RbLiHgF6 (space group P312), neutral F interstitial, 27-atom cell, from the pure elements | MS-B86bl (remark: doubtful: it includes the strain energy of another functional's geometry) | defect formation energy 0.11 eV
As1 Ga4 In4 P7 (space group P1), neutral vacancy on the Ga sublattice (V(Ga)) (site 1 of 4), 32-atom supercell, referenced to the pure elements | DFT-PBEsol (remark: doubtful) | defect formation energy 3.71 eV
TaMo2CN2 (space group P-6m2), neutral N vacancy, 24-atom cell, from the pure elements | r2SCAN+SOC (remark: doubtful: it includes the strain energy of another functional's geometry) | defect formation energy 3.65 eV
Cu1 Ni2 Sn1 (space group P4/mmm), neutral vacancy on the Ni sublattice (V(Ni)), 32-atom supercell, referenced to the pure elements | hybrid DFT (HSE06) (remark: doubtful: it includes the strain energy of another functional's geometry) | defect formation energy 0.93 eV
Br1 Cl2 I1 Mn2 (space group Cm), neutral vacancy on the I sublattice (V(I)), 24-atom supercell, referenced to the pure elements | r2SCAN+rVV10 | defect formation energy 3.27 eV
La4 Pd1 Sn3 (space group Pmm2), neutral vacancy on the Sn sublattice (V(Sn)) (site 3 of 3), 32-atom supercell, referenced to the pure elements | DFT (r2SCAN) | defect formation energy 2.21 eV
Cu5 Ti1 (space group F4̄3m), neutral antisite Ti on the Cu sublattice (Ti(Cu)) (16-fold site), Cu-rich environment, 24 atoms per supercell | DFT (LDA) (remark: doubtful: it includes the strain energy of another functional's geometry) | defect formation energy 0.09 eV
Co1 Ga4 La1 Rh2 (space group R3̄m), neutral Rh self-interstitial (Rhᵢ), 32-atom supercell, referenced to the pure elements | MACE-MPA-0 (machine-learned potential) | defect formation energy -0.01 eV